DFT results

compound, space group, theory, result
copper manganese titanium oxide CuMnTiO4, Imma, r2SCAN+U, B0 158 GPa
hafnium tin carbide Hf3Sn2C2, R-3m, r2SCAN, heat of formation -0.7 eV atom⁻¹
scandium thorium nitride ScTh3N5, P3m1, HSEsol, magnetic moment 0.0 μB/atom
K8Na2In2OS7, P1, HSE06, "calculated smallest direct band-gap energy Eg,dir 3.43 eV; calculated band gap including spin-orbit coupling 3.42 eV"
titanium molybdenum nitride Ti2MoN4, Cmmm, r2SCAN, magnetic moment 0.0 μB/atom
Ca5V3O13, P-3, r2SCAN+U, ρ 3.27 g cm⁻³
bismuth magnesium scandium oxide BiMg2ScO6, R3, PBEsol, shear modulus G 70 GPa; elastic modulus 180 GPa
chalcopyrite GaLiTe2(102), -, r2SCAN+rVV10, surface formation energy 0.5 J/m²